magnesium oxide (MgO), Ag substituting for Mg, charge +1, spin 1, about Oh symmetry | PBEsol on HSE06 geometries | net spin on all the Ag atoms: 0.72 electrons | net spin on all the Mg atoms: 0.03 electrons | net spin on all the O atoms: 1.25 electrons
wurtzite ZnO (P63mc), Ag on Zn's site next to In on Zn's site, charge +1, spin 1/2, about C1 symmetry | DD-PBE0 on HSE06 geometries | net spin on all the Ag atoms: 0.44 electrons | net spin on all the In atoms: 0.00 electrons | net spin on all the O atoms: 0.54 electrons | net spin on all the Zn atoms: 0.02 electrons
gallium arsenide (GaAs), Ag substituting for Ga, charge -1, spin 1/2, about C1 symmetry | PBEsol on HSE06 geometries (remark: sensitive to the k-mesh) | net spin on all the Ag atoms: 0.11 electrons | net spin on all the As atoms: 0.74 electrons | net spin on all the Ga atoms: 0.15 electrons
beta-silicon nitride (P6₃/m), interstitial Ag atom, charge -2, spin 1/2, about Cs symmetry | DD-PBE0 on HSE06 geometries (remark: this charge is never the stable one) | net spin on all the Ag atoms: 0.15 electrons | net spin on all the N atoms: 0.35 electrons | net spin on all the Si atoms: 0.49 electrons